Calculations on Cl trapped at a vacancy of Sc in ScAl (Pm-3m) (Cl next to 1 Al and 4 Sc, one Al atom moved from its own site to a site of Sc) with r2SCAN yield a Bader charge of Cl of -1.15 e and a Bader volume of Cl of 20.6 Å³.
With r2SCAN, we obtain for a substitutional Zr impurity at the B site in Al₇BN₈ (Cm) (ordered alloy) (remark: may be far off, from a poor partition) a Bader charge of the Zr atom (defect charge +1) of 2.34 e, a Bader charge of the Zr atom (defect charge 0) of 1.96 e and a Bader charge of the Zr atom (defect charge -1) of 2.29 e.
With r2SCAN with HSE06 band edges, we obtain for interstitial Cr in zinc blende boron phosphide (F4̄3m) (each chemical potential set to the energy per atom of the pure element) (remark: a lower state may be missing; not checked against measurements) a formation energy with Fermi level in mid gap of 4.11 eV and a most stable charge with Fermi level in mid gap of 0.00 e.
Calculations on surface decomposition of NH₂* to NH* + H* on the Si termination of NbSi₂(101̄2) with optB88-vdW//rev-vdW-DF2 (remark: the same calculation in rev-vdW-DF2 missed its lab check; the surface itself rearranges) yield an activation barrier from the adsorbed reactant of 1.28 eV.
Calculations on the reaction Ti-O + H2O → Ti-OH + H-O of one molecule with one Ti-O bond in TiO₂ (amorphous) (representative scissile bond of 1.77 Å, attacked Ti center 6-fold coordinated by O, departing O 2-fold by Ti with a bond angle of 155°) with rev-vdW-DF2 on r2SCAN+rVV10 geometries (remark: barely checked against measurements; a learned potential made the glass; other bonds change too; probably about 0.2 eV too low, to judge by coupled cluster on molecules; the search is unsure in glasses with a metal; the attacked bond doesn't fully break) yield a transition-state energy (relative to the free gas and the empty glass) of 1.19 eV.
Calculations on the gas-phase ligand exchange ScBr3 + SiH2Cl2 → ScBr2Cl + SiH2BrCl with PBE0-D3(BJ)//ωB97X-D3(BJ) (remark: not checked against measurements) yield a reaction enthalpy at 298 K of 5.2 kJ/mol.
Calculations on the addition reaction MoO₂I₂ + N₂H₄ → MoO(NH₂NH)(OH)I₂ in the gas phase with transition-state theory with Eckart tunneling on CCSD(T)//ωB97X-D3(BJ) (remark: not checked against measurements; may be far slower at low pressure; its basis overbinds saddles with such heavy atoms, so the barrier is probably too low) yield a log10 of the rate constant in cm³ molecule⁻¹ s⁻¹ (100 °C, high-pressure limit) of -22.9, a log10 of the rate constant in cm³ molecule⁻¹ s⁻¹ (200 °C, high-pressure limit) of -21.4, a log10 of the rate constant in cm³ molecule⁻¹ s⁻¹ (300 °C, high-pressure limit) of -20.3 and a log10 of the rate constant in cm³ molecule⁻¹ s⁻¹ (400 °C, high-pressure limit) of -19.5.
Calculations on gaseous SiOBr2 (name: dibromooxosilicon) with PBE0-D3(BJ)//ωB97X-D3(BJ) yield a vertical ionization energy of 10.65 eV and an adiabatic ionization energy of 10.20 eV.
With r2SCAN, we obtain for a Si dangling bond (backed by three Si) near the interface of Al2O3 on Si(001) (0.9 Å into the Si from interface 1, the upper (001) face of Si against Al2O3, total charge 0, reaction: Si-H + H2O → Si-OH + H2) (remark: one path at one site in one model; a route with other bond changes is lower; only H's modes are counted; not checked against measurements) a zero-point correction to the forward barrier (with hydrogen) of -0.161 eV, a zero-point correction to the forward barrier (with deuterium) of -0.114 eV, a zero-point correction to the reverse barrier (with hydrogen) of -0.044 eV, a zero-point correction to the reverse barrier (with deuterium) of -0.031 eV, a zero-point correction to the reaction energy (with hydrogen) of -0.117 eV and a zero-point correction to the reaction energy (with deuterium) of -0.083 eV.
With PBEsol, we obtain for a substitutional Cu impurity at the Al site in corundum (aluminum oxide) (q = -2, Cu displaced from the lattice site after relaxation) a distance from Cu to O (the 3 nearest O among the neighbors of Cu and of its starting site) of 1.91 Å, a stretching force constant between Cu and O (the 3 nearest O among the neighbors of Cu and of its starting site) of 8.2 eV/Å², a distance from Cu to O (the 4th to 6th nearest O among the neighbors of Cu and of its starting site) of 2.54 Å and a stretching force constant between Cu and O (the 4th to 6th nearest O among the neighbors of Cu and of its starting site) of 0.5 eV/Å².
With HSE06-D3(BJ)//r2SCAN+rVV10, we obtain for the reaction PH3(g) → PH2* + H* (dissociative adsorption) at two neighbouring rebonded atoms at a step's foot (bare Si and bare Si) on clean 2×1-reconstructed Si(001) surface containing rebonded SB steps (4.73 nm² supercell) (remark: r2SCAN+rVV10 missed its lab check on barriers; a structure isn't fully relaxed; other bonds change too; the steps were kept buckled, though a level form with spins is lower in some methods) a reverse barrier of 1.38 eV.
Calculations on a surface S atom (bonded to H and 3 Zn; 2.2 Å below the surface's top heavy atom; one of 2 alike) of zinc-blende ZnS(110), with one H2S for each top Zn, a third of them split into SH and H with PBEsol ΔSCF on r2SCAN+rVV10 geometries (remark: its lab check passed, but had no case like this; the surface is metastable, as it has a lower form) yield a core-level S 2p3/2 binding energy (from the vacuum level, calibrated to one measured line) of 167.66 eV and a core-level S 2p3/2 binding-energy shift (relative to the substrate's own line) of 1.18 eV.
Calculations on the reaction O-SiH2(NEt2)* + NH2 → O-SiH(NEt2)* + NH3 (hydrogen abstraction by a radical; following O-H* + SiH2(NEt2)2 → O-SiH2(NEt2)* + HNEt2; the grafted Si is bonded to one O of the surface) on SiO₂(101) (α-cristobalite, 4.9 single silanols/nm²) (cell area 1.63 nm²) with HSE06-D3(BJ)//r2SCAN+rVV10 with a CCSD(T) cluster correction (remark: not checked against measurements; no other adsorption site was searched) yield an adsorption energy before reaction (negative if bound) of -0.35 eV.
Calculations on a substitutional N impurity at the O site in monoclinic zirconium dioxide (P2₁/c) (Wyckoff position 4e, coordinated by 3 Zr and 1 O at an average distance of 2.21 Å) with DD-RSH-CAM (remark: a charge may not be stable; this method missed its lab check) yield a transition level above valence band (+4/+3) of 2.12 eV, a transition level below conduction band (+4/+3) of 4.17 eV, a transition level above valence band (+3/+2) of 2.32 eV, a transition level below conduction band (+3/+2) of 3.97 eV, a transition level above valence band (+2/+1) of 2.50 eV and a transition level below conduction band (+2/+1) of 3.79 eV.
With LAK on r2SCAN geometries, we obtain for an In atom (bonded to 5 O; 3.33 Å from the defect) at interstitial H (charge -1; as H on metal; nearest metals In at 1.8 Å, Zn at 1.9 Å, Ga at 2.7 Å, In at 2.9 Å and In at 3.3 Å) in amorphous indium gallium zinc oxide with an atomic ratio of In:Ga:Zn = 3:1:1 (remark: such values missed their lab check, which had only other elements; a learned potential made the glass; usually not the lowest form at this charge) a quadrupole coupling C_Q of ¹¹⁵In of -105 MHz.
With ωB97M-V//ωB97X-D3(BJ), we obtain for the electron-induced cleavage of a free As(NH₂)₂ molecule into neutral As(NH₂), the NH₂⁺ fragment ion and 2 outgoing electrons (remark: not checked against measurements; a ground state's spin is unsure) a thermochemical threshold energy at 0 K of 13.95 eV.
With PBE0-D3(BJ)//ωB97X-D3(BJ), we obtain for the gas-phase dissociative ionization e⁻ + SbH2Cl → SbH2⁺ + Cl + 2 e⁻ (remark: not checked against measurements) a thermochemical threshold energy at 0 K of 11.94 eV.
Calculations on interstitial Au in m-hafnia (at the global minimum of its migration energy profile) with HSE06 (remark: a rival form or path lies close; not checked against measurements) yield a lowest principal value of the elastic dipole (positive if it expands the crystal) (charge +3, Fermi level at the valence band top) of 12.1 eV, a middle principal value of the elastic dipole (positive if it expands the crystal) (charge +3, Fermi level at the valence band top) of 21.9 eV and a highest principal value of the elastic dipole (positive if it expands the crystal) (charge +3, Fermi level at the valence band top) of 24.0 eV.
With transition-state theory on r2SCAN+rVV10, we obtain for the reaction RuCp2 → C10H9Ru* + H* (by C-H scission, with the H going to the surface's N; RuCp2 = bis(cyclopentadienyl)ruthenium) at a full inhibitor layer of butanal (bound by butanal → C4H7O* + ½ H2; 5.6 per nm²), less one molecule per cell, on TiN(100) (clean surface) (A = 1.78 nm², P = 10 Pa) (remark: not checked against measurements; a spectator ligand has slipped on or left its metal; an unconfirmed saddle; the product can fall back, so it assumes a further step that takes 1 s; with estimated vibrations) a log10 of the net rate per site in s⁻¹, ignoring competing reactions (150 °C) of -45.2, a log10 of the net rate per site in s⁻¹, ignoring competing reactions (250 °C) of -38.9 and a log10 of the net rate per site in s⁻¹, ignoring competing reactions (350 °C) of -34.6.
With ωB97X-D3(BJ), we obtain for the transition state of the gas-phase protolysis IrCp(CO)2 + N2H4 → Ir(NH2NH)(CO)2 + CpH (on the singlet potential energy surface) a H-C distance (forming bond) of 1.18 Å and a H-C Mayer bond order (forming bond) of 0.72.
With r2SCAN+rVV10, we obtain for tetragonal (P4mm) BaTiO₃(001) sandwiched between short-circuited Rh(001) electrodes (17 cation planes thick, ending in BaO, fcc Rh strained to fit the film, abrupt single-domain model, at the interface that the polarization points toward) (remark: not checked against measurements) a distance from the film's outermost cations to the electrode's first plane of 3.11 Å, a buckling of the electrode's first plane of 0.07 Å, a Bader charge of the nearer half of the electrode of -1.49 e/nm², a mean Bader charge of the film's outermost O of -1.23 e and a greatest height of the film's O beyond its outermost cations of -0.16 Å.
With harmonic transition-state theory on optB88-vdW//rev-vdW-DF2, we obtain for the elementary step *SiBrCl₃ → *SiCl₃ + *Br on the Si/Ti-terminated (131) facet of TiSi₂ (C54 structure, a < b < c) (remark: the same calculation in rev-vdW-DF2 missed its lab check on barriers; no saddle was found on the path) a log10 of the forward rate constant in s⁻¹ (200 °C) of 12.8, a log10 of the forward rate constant in s⁻¹ (300 °C) of 12.9, a log10 of the forward rate constant in s⁻¹ (400 °C) of 13.0, a log10 of the backward rate constant in s⁻¹ (300 °C, per site at unit coverages) of -8.9 and a log10 of the reaction probability per collision from the gas (300 °C) of 0.0.
With PBE0-D3(BJ), we obtain for the gas-phase reaction Rh(CH2CHCH2)(CO)2 → Rh(CO)2 + CH2CHCH2 (remark: not checked against measurements) a reaction enthalpy at 298 K of 311.3 kJ/mol and a reaction entropy at 298 K and 1 bar of 193 J/(mol K).
With rev-vdW-DF2//r2SCAN+rVV10, we obtain for the reaction C2H5O* + H2 → EtOH + H* at a full inhibitor layer of ethanol (bound by EtOH → C2H5O* + ½ H2; 5.7 per nm²) on clean Ru(0001) (surface cell area 1.57 nm²) (remark: r2SCAN+rVV10 missed its lab check on layers' densities and losses; a barrierless path may exist; a higher saddle may lie on the way; includes a rearrangement of the surface; the adsorbed molecule has a nearly broken bond) an activation barrier (from the adsorbed state) of 0.22 eV.
Calculations on N2O adsorbed on bare InP(110) (coverage 0.68 per nm², reacted: split into N2 (unbound) and O (on P), 1 N-O bond opened) with rev-vdW-DF2//r2SCAN+rVV10 (remark: the same calculation in r2SCAN+rVV10 missed its lab check; other products may be lower) yield a reactive adsorption energy from the gas (negative if exothermic) of -2.27 eV.
With a mean-field microkinetic model on RPBE//rev-vdW-DF2 (worse than guessing on published processes), we obtain for the Ir(CH₂CHCH₂)(CO)₃/Si₂Cl₆/H₂ thermal ALD process for IrSi on Si-terminated IrSi(011) (b < a < c) (doses: 10 Pa for 2 s then 100 Pa for 10 s then 100 Pa for 10 s, with 5 s purges) (remark: this model missed its lab check; growth from the precursor alone may be false; the model has no sink for the precursor's carbon, so any that stays limits growth; unlimited, CVD-like growth from an endless supply of gas, off the film's composition, with solid C favoured) a net Ir growth per cycle (300 °C) of 11 atoms/nm², a net Si growth per cycle (300 °C) of 0.00 atoms/nm², a net Ir growth per cycle (400 °C) of 350 atoms/nm² and a net Si growth per cycle (400 °C) of 0.00 atoms/nm².
Calculations on an O atom (bonded to 2 In and 1 Ga; 3.51 Å from the defect) at an O vacancy holding one H (charge -1; as H on metal; the missing O was bonded to 1 In, 2 Ga and 1 Zn; nearest metals Ga at 1.3 Å, In at 1.7 Å, Zn at 2.7 Å, Ga at 3.1 Å and Zn at 3.3 Å) in amorphous indium gallium zinc oxide with an atomic ratio of In:Ga:Zn = 2:1:3 with r2SCAN (remark: such values missed their lab check; a learned potential made the glass; metals trap two of the electrons, and in HSE06 such forms are almost never as stable as charge +1) yield a quadrupole coupling C_Q of ¹⁷O of 4.28 MHz and a field-gradient asymmetry η of 0.51.
Calculations on carbon (C) (P6₃/mmc) (graphitic phase, under uniaxial tensile stress along [21̄1̄0]) with r2SCAN+rVV10 yield a strain energy (at 25% tensile strain) of 1097.6 meV/atom, a strain energy (at 27.5% tensile strain) of 1254.5 meV/atom, a strain energy (at 30% tensile strain) of 1410.5 meV/atom, a strain energy (at 32.5% tensile strain) of 1564.9 meV/atom, a strain energy (at 35% tensile strain) of 1717.3 meV/atom and a strain energy (at 37.5% tensile strain) of 1867.1 meV/atom.
Calculations on the reaction NH3* → NH2* + H* on Al/Co-terminated CoAl(110) with harmonic transition-state theory on rev-vdW-DF2 (remark: this method missed its lab check on barriers) yield a log10 of the forward rate constant in s⁻¹ (200 °C) of 4.1, a log10 of the forward rate constant in s⁻¹ (300 °C) of 5.5, a log10 of the forward rate constant in s⁻¹ (400 °C) of 6.6, a log10 of the backward rate constant in s⁻¹ (300 °C, per site at unit coverages) of 1.3 and a log10 of the reaction probability per collision from the gas (300 °C) of -2.5.
With PBEsol, we obtain for SrIn₄ (I4/mmm) (at the r2SCAN equilibrium geometry) a mean Fermi velocity of 9.52 ×10⁵ m/s.
With r2SCAN, we obtain for a Ga atom (bonded to 4 O at 1.81 to 1.99 Å) in low-density a-InGaZnO₄ (ρ = 5.24 g/cm³) (sample 6, generated by quenching, no defect introduced) (remark: such values missed their lab check; a learned potential made the glass) a quadrupole coupling C_Q of ⁷¹Ga of 24.7 MHz and a field-gradient asymmetry η of 0.39.
With PBEsol + Boltzmann transport, we obtain for niobium tin carbide MAX phase (P6₃/mmc) (remark: the same calculation in r2SCAN missed its lab check) a phonon-limited resistivity at 373 K (along a) of 15.7 μΩ cm, a phonon-limited resistivity at 373 K (along c) of 33.4 μΩ cm and a phonon-limited resistivity at 373 K (averaged over directions) of 19.1 μΩ cm.